Calculated properties

crystal & symmetry & theory & bulk-to-shear modulus ratio & longitudinal sound velocity v_L [km/s] & shear-wave speed c_s [km/s] & mean acoustic wave velocity [km/s] & Debye temp. [K] & κ_min [W m-1 K-1] \\
\hline
B1 SrS & - & r²SCAN+rVV10 & 1.51 & 5.30 & 3.15 & 3.48 & 345 & 0.71 \\
CaTi4(AsO4)6 & R-3, No. 148 & DFT (r2SCAN) & 1.36 & 5.74 & 3.50 & 3.87 & 479 & 1.2 \\